DFT results

At the r²SCAN level, β-Ga2O3:V (C2/m) with [V] = 3.2×10²¹ cm⁻³ (8.33% of the Ga sites) (periodic array of neutral dopants, site beside 6 O, at the undoped r2SCAN lattice, no spin-orbit coupling) (remark: not checked against measurements) shows a calculated lowest maj.-spin in-gap IB mean energy, E − E_VBM of 2.04 eV, a calculated bottom of the lowest-lying majority-spin impurity band within the bandgap, relative to the VBM of 1.97 eV, a calculated upper edge of the lowest impurity band for majority spin in the forbidden gap relative to the valence-band top of 2.10 eV, a degree of filling of the lowest majority-spin impurity band in the forbidden gap of 100 %, a V character of the lowest majority spin in-gap impurity band of 87 % and a percentage of the lowest majority-spin in-gap impurity band on the neighbors of V of 7 %.